Calculated properties

With optB88-vdW//rev-vdW-DF2, we obtain for the reaction HCOOH* → CHOH* + O* on Ru(10-15) precovered with 1.2 dmbd per nm² (1.69 nm² cell, dmbd: 2,3-dimethylbutadiene) (remark: the same calculation in rev-vdW-DF2 missed its lab check on clean surfaces' barriers; an adsorbed state may be short-lived) an activation barrier from the adsorbed reactant of 0.72 eV.

With r2SCAN on r2SCAN+rVV10 geometries, we obtain for a surface Ti atom (bonded to 5 O, and to N of the adsorbate; 0.9 Å below the adsorbate-free surface's top heavy atom) beside reacted Hf(NMe2)4 (split into C6H18HfN3 (on O and Ti) and C2H6N (on Ti)) on clean (110) face of TiO2 in the rutile structure (0.87 nm⁻² coverage) (remark: other products may be lower; less sure, as electrons probably drifted into a level that the hole pulls down) a Bader charge of Ti (with the core hole, counting its charge) of 2.01 e.

Calculations on a regular Si-Si bond with added H and OH near the interface of SiO2 on Si(001) (model 3) (z = 1.6 Å into Si, with z = 0 at interface 1) with HISS (remark: one site in one model; a lower structure may be missing; its depth differs with its charge; not checked against measurements) yield a passivation reaction energy (negative if exothermic) exchanging atoms with H2 molecules and O2 molecules (Fermi level at mid-gap of Si) of -2.97 eV and a passivation reaction energy (negative if exothermic) from H2O (Fermi level at mid-gap of Si) of -0.21 eV.

With HSE06 ΔSCF on r2SCAN geometries, we obtain for a complex of a Zn-for-Ga substitution and a Si-for-Ga substitution (Zn_Ga–Si_Ga) in zincblende gallium arsenide (F-43m) (charge 0, atom: As with 1 Si at 2.37 Å, 2 Ga at 2.47 Å and 1 Zn at 2.48 Å, 2.4 Å from the defect) (remark: such values missed their lab check; one k-point can split like atoms by about 0.3 eV) a core-level As 3d binding-energy shift (relative to the perfect crystal) of 0.09 eV.